{"formula": "CdSiN2", "sg": "I-42d", "case": "+2.4% biaxial strain in the (001) plane", "xc": "LDA", "total energy per atom referenced to zero strain [meV atom⁻¹]": 8.790, "average in-plane normal stress (+ tensile, − compressive) [GPa]": 5.007}
{"formula": "ordered WSe0.25Te1.75", "sg": "Cm, no. 8", "case": "+0.8% uniaxial strain parallel to [001]", "xc": "rVV10", "total energy per atom referenced to zero strain [meV atom⁻¹]": 0.604, "uniaxial stress (tension positive) [GPa]": 0.918}